| Compound | Space group | System | Functional | Remark | Result |
|---|---|---|---|---|---|
| Hg1 Mg1 S2 | Pmn21, #31 | - | SevenNet-l3i5 (machine-learned potential) | - | enthalpy of formation -0.71 eV per atom |
| Cu1 In1 Sr1 | C2/m, #12 | - | SG4 | - | electronic density of states near the Fermi level (within about 0.2 eV) 0.532 states/eV per atom |
| Co2GaGe2 | P-3m1 | - | r²SCAN | - | room-temperature resistivity 12.3 uOhm cm |
| Ga1 Mg1 Y1 Zn2 | I-4m2, #119 | - | PBEsol | - | electronic density of states near the Fermi level (within about 0.2 eV) 0.459 states/eV per atom; GH 38.60 GPa; Young's modulus (Voigt–Reuss–Hill average) 98.49 GPa; C11 108.9 GPa; C12 53.51 GPa; C13 55.14 GPa |
| C1 N2 Ti1 V2 | I4mm, #107 | - | PBEsol | - | atomic volume 8.9 Å3/atom |
| Sr2Fe2OS2Cl2 | I4/mmm | +1% uniaxial strain along [001] | r²SCAN | - | electronic density of states near the Fermi level (within about 0.2 eV) 0.318 states/eV per atom; spin polarisation of the electronic states near the Fermi level -99.90 %; maximum site-projected spin moment 3.503 μB; total energy per atom referenced to zero strain 0.516 meV/atom; uniaxial stress σ (positive in tension) 0.842 GPa |
| Nb2VMo | Fm-3m | - | MACE-MPA-0 (machine-learned potential) | without LO-TO splitting | highest-frequency Γ mode without LO–TO splitting 223 cm^-1 |
| Sn6SiC | P3m1 | - | PBEsol | - | elastic Debye temperature θD 213.3 K |
| Al1 Cu2 In1 O4 | C2/m, #12 | - | r2SCAN+rVV10 | doubtful | hole eff. mass (directional harmonic avg.) 3.248 m0 |
| Ir3 Mo2 Pt1 W2 | Cmm2, #35 | - | OFR2 | doubtful: it includes the strain energy of another functional's geometry | enthalpy of formation -0.33 eV per atom |
| fluorine (F) | P63/m, #176 | - | PBEsol+D3(BJ) | - | computed band gap 3.28 eV |
| Pb4C3Ge | I-42m | - | vdW-DF-cx | - | enthalpy of formation 1.29 eV per atom |